DFT results

rev-vdW-DF2 predicts that the band of the antisymmetric C-H stretch of CH3 bonded to Si (4 modes per cell) at the reacting site before the step O-H* + O-SiMe2(NMe2)* → (O)2SiMe2* + HNMe2 (earlier: SiMe2(NMe2)2 binds at O-H and loses NMe2 as HNMe2) on amorphous SiO2 with a surface OH density of 4.1 nm⁻² (A_cell = 1.5 nm²) (remark: one small patch, and a learned potential made the glass) has an average interatomic distance in the bonds that stretch of 1.102 Å.
rev-vdW-DF2 gives the band of the Ge-Si stretch of SiH2 bonded to C and Ge (one mode per cell) at the reacting site after the step SiH3CH3(g) → SiH2CH3* + H* (at neighbouring atoms of two dimers in one row (bare Ge and bare Ge)) on clean 2×1-reconstructed Si(001) surface (A_cell = 2.4 nm²) (remark: the product may have lower forms) an average interatomic distance in the bonds that stretch of 2.389 Å.